| Crystal | Space group | Method | Result |
|---|---|---|---|
| BaCaSi4 | Pbam | r2SCAN meta-GGA | interband ε2 (3 eV) 7.8; interband ε2 (5 eV) 6.7 |
| TaPtCu | Imm2 | r2SCAN meta-GGA | interband ε2 (0.5 eV) 19; interband ε2 (0.75 eV) 25; interband ε2 (1 eV) 21; interband ε2 (1.25 eV) 21; interband ε2 (1.5 eV) 25; interband ε2 (2 eV) 17 |
| NbRuRhGe | I4̄m2 | r2SCAN meta-GGA | interband ε2 (3 eV) 28; interband ε2 (5 eV) 12 |
| ScZrRh₆ | P6₃/mmc | r2SCAN meta-GGA | interband ε2 (3 eV) 20; interband ε2 (5 eV) 10 |
| Y₂Zr | I4/mmm | r2SCAN meta-GGA | interband ε2 (3 eV) 10; interband ε2 (5 eV) 4.8 |
| Hf₃V₈Mo | P3m1 | r2SCAN meta-GGA | interband ε2 (0.5 eV) 109; interband ε2 (0.75 eV) 66; interband ε2 (1 eV) 47; interband ε2 (1.25 eV) 41; interband ε2 (1.5 eV) 40; interband ε2 (2 eV) 33 |
| Ga₁₂Al₆Sn | R3̄m | r2SCAN meta-GGA | interband ε2 (3 eV) 10; interband ε2 (5 eV) 2.4 |
| CoGa2 | I4/mmm | r2SCAN meta-GGA | interband ε2 (3 eV) 14; interband ε2 (5 eV) 12 |
| Rh₂PdPt₃ | P4/mmm | r2SCAN meta-GGA | interband ε2 (3 eV) 12; interband ε2 (5 eV) 4.3 |
| Ni₆SnSb | Pmm2 | r2SCAN meta-GGA | interband ε2 (3 eV) 7.4; interband ε2 (5 eV) 8.6 |
| Li₃PrBi₂ | P3̄m1 | r2SCAN meta-GGA | interband ε2 (3 eV) 14; interband ε2 (5 eV) 9.0 |
| Sc₂In₂S | R3̄m | r2SCAN meta-GGA | interband ε2 (0.5 eV) 60; interband ε2 (0.75 eV) 32; interband ε2 (1 eV) 22; interband ε2 (1.25 eV) 22; interband ε2 (1.5 eV) 21; interband ε2 (2 eV) 14 |
| Y₃IrPd₂Al₃ | P6̄2m | r2SCAN meta-GGA | interband ε2 (0.5 eV) 89; interband ε2 (0.75 eV) 61; interband ε2 (1 eV) 33; interband ε2 (1.25 eV) 22; interband ε2 (1.5 eV) 15; interband ε2 (2 eV) 13 |
| La₃Se₂S | I4/mmm | r2SCAN+rVV10 | interband ε2 (0.5 eV) 17; interband ε2 (0.75 eV) 7.7; interband ε2 (1 eV) 4.1; interband ε2 (1.25 eV) 2.6; interband ε2 (1.5 eV) 2.3; interband ε2 (2 eV) 1.9 |
| TaW2MoB4 | Pmm2 | r2SCAN meta-GGA | interband ε2 (0.5 eV) 71; interband ε2 (0.75 eV) 59; interband ε2 (1 eV) 45; interband ε2 (1.25 eV) 34; interband ε2 (1.5 eV) 28; interband ε2 (2 eV) 17 |
| Pt₈Zn | I4/mmm | r2SCAN meta-GGA | interband ε2 (0.5 eV) 137; interband ε2 (0.75 eV) 73; interband ε2 (1 eV) 49; interband ε2 (1.25 eV) 35; interband ε2 (1.5 eV) 27; interband ε2 (2 eV) 21 |
| Hf₆Zr₂N | Fm3̄m | r2SCAN meta-GGA | interband ε2 (3 eV) 10; interband ε2 (5 eV) 6.9 |
| CaMg₄Si₃ | P4/mmm | r2SCAN meta-GGA | interband ε2 (3 eV) 23; interband ε2 (5 eV) 6.7 |
| LaPdPt₄ | P6̄m2 | r2SCAN meta-GGA | interband ε2 (0.5 eV) 64; interband ε2 (0.75 eV) 32; interband ε2 (1 eV) 39; interband ε2 (1.25 eV) 39; interband ε2 (1.5 eV) 34; interband ε2 (2 eV) 25 |
| YRhSi | P4/nmm | r2SCAN meta-GGA | interband ε2 (0.5 eV) 38; interband ε2 (0.75 eV) 33; interband ε2 (1 eV) 35; interband ε2 (1.25 eV) 27; interband ε2 (1.5 eV) 22; interband ε2 (2 eV) 16 |
| CaSc₃Zr₂N₆ | C2/m | r2SCAN meta-GGA | interband ε2 (0.5 eV) 3.0; interband ε2 (0.75 eV) 2.8; interband ε2 (1 eV) 1.1; interband ε2 (1.25 eV) 0.42; interband ε2 (1.5 eV) 0.24; interband ε2 (2 eV) 0.37 |
| SrAu₆In₂Al₂ | C2/m | r2SCAN meta-GGA | interband ε2 (0.5 eV) 97; interband ε2 (0.75 eV) 65; interband ε2 (1 eV) 41; interband ε2 (1.25 eV) 37; interband ε2 (1.5 eV) 29; interband ε2 (2 eV) 19 |
| Ca₂Ni₃Rh | R3̄m | r2SCAN meta-GGA | interband ε2 (3 eV) 9.5; interband ε2 (5 eV) 6.7 |
| La₂MgAu₄Sn | P3̄m1 | r2SCAN meta-GGA | interband ε2 (3 eV) 9.4; interband ε2 (5 eV) 7.3 |